DFT results

With r²SCAN ΔSCF on r²SCAN+rVV10 geometries, we obtain for a surface O atom (bonded to 2 Al, and to C of the adsorbate; 0.3 Å above the adsorbate-free surface's top heavy atom) beside intact adsorbed hexafluoroacetylacetone (enol) on pristine α-Al2O3(0001) (areal coverage of 0.73 per square nanometer) (remark: its lab check passed, but had no case like this; at best metastable, as a reacted form is lower; a bond of the surface opens) an O 1s core-level binding energy (CLBE, from the surface's pre-adsorption vacuum level, aligned to one measured peak) of 537.41 eV, an O 1s chemical shift referenced to the substrate's own O 1s line of 2.07 eV, an initial-state contribution to the O 1s core-level shift relative to the substrate peak of 1.96 eV and a core-hole screening contribution to the O 1s BE shift relative to the substrate signal of 0.11 eV.

With PBEsol ΔSCF on r²SCAN+rVV10 geometries, we obtain for a surface O atom (bonded to H and Al, and to Hf of the adsorbate; donating an H bond to O; level with the adsorbate-free surface's top heavy atom) beside the adsorbed product of the step O-H* + HfCl4 → O-HfCl3* + HCl on OH/H-terminated AlN(10-10) (one OH on each top-layer Al, one H on each top-layer N) (areal coverage of 1.08 per square nanometer) (remark: its lab check passed, but had no case like this; the surface is metastable, as it has a lower form; the product may have lower forms) an O 1s core-level binding energy (CLBE, from the surface's pre-adsorption vacuum level, aligned to one measured peak) of 537.03 eV.

Calculations on a surface O atom (bonded to Hf, and to Zr of the adsorbate; accepting an H bond from O; level with the adsorbate-free surface's top heavy atom) beside the adsorbed product of the step O-H* + Zr(NMe2)4 → O-Zr(NMe2)3* + HNMe2 on hydroxylated monoclinic HfO2(-111) surface (2.3 terminal OH/nm², 2.3 bridging OH/nm²) (areal coverage of 0.76 per square nanometer) with PBEsol ΔSCF on r²SCAN+rVV10 geometries (remark: its lab check passed, but had no case like this; the product may have lower forms) yield an O 1s core-level binding energy (CLBE, from the surface's pre-adsorption vacuum level, aligned to one measured peak) of 535.08 eV and an O 1s chemical shift referenced to the substrate's own O 1s line of -0.27 eV.

Calculations on an O atom (in C5O5W; bonded to C; one of 3 alike) of reacted W(CO)6 (split into C5O5W (on W) and CO (on W)) on clean W(110) (areal coverage of 0.88 per square nanometer) with r²SCAN ΔSCF on r²SCAN+rVV10 geometries (remark: its lab check passed, but had no case like this; other products may be lower; a charge-transfer final state, so the main line may lie higher) yield an O 1s core-electron binding energy (CEBE) from EF on a scale anchored to one measured line of 532.57 eV.